First-principles data

1. Ca₃AsP in P2₁/c, No. 14: r2SCAN with spin–orbit coupling (remark: The undoped crystal's own electrons and holes change the coefficient by 10 μV/K or more up to 10¹⁸ per cm³ at 900 K, and the second set's often at heavier doping and lower temperature too. Those values hang on the gap, and on giving electrons and holes the same relaxation time. r2SCAN usually makes a gap too narrow. HSE06 gives these bands a gap of 1.48 eV) thermoelectric power of the undoped crystal at 900 K with density-of-states scattering -38 μV/K
2. Al₃Ru₄B₂ in P4/mmm, No. 123: r2SCAN with spin–orbit coupling (remark: The undoped crystal's own electrons and holes change the coefficient by 10 μV/K or more up to 10²¹ per cm³ at 300 K, up to 10²¹ at 600 K and up to 10²¹ at 900 K, and the second set's often at heavier doping and lower temperature too. Those values hang on the overlap, and on giving electrons and holes the same relaxation time. r2SCAN can close a real gap. HSE06 gives these bands no gap) thermoelectric power of the undoped crystal at 300 K with density-of-states scattering -1 μV/K, thermoelectric power of the undoped crystal at 600 K with density-of-states scattering -8 μV/K
3. Cs₂GeSe₄ in C2/m, No. 12: r2SCAN with spin–orbit coupling thermoelectric power of the undoped crystal at 900 K with density-of-states scattering 513 μV/K
4. lanthanum iodide (LaI₃) in Cmcm, No. 63: r2SCAN with spin–orbit coupling thermoelectric power of the undoped crystal at 900 K with density-of-states scattering 948 μV/K
5. HfBaOS₂ in P4/mmm, No. 123: HSE06 with spin–orbit coupling thermoelectric power of the undoped crystal at 900 K with density-of-states scattering -1086 μV/K
6. AlLa₂N₃ in C2/c, No. 15: r2SCAN with spin–orbit coupling thermoelectric power of the undoped crystal at 900 K with density-of-states scattering -954 μV/K
7. ZrCuNaS₃ in Cmcm, No. 63: HSE06 with spin–orbit coupling thermoelectric power of the undoped crystal at 600 K with density-of-states scattering 336 μV/K
8. LiMgPdSn-type AlCoFeTi: HSE06 with spin–orbit coupling thermoelectric power of the undoped crystal at 900 K with density-of-states scattering 708 μV/K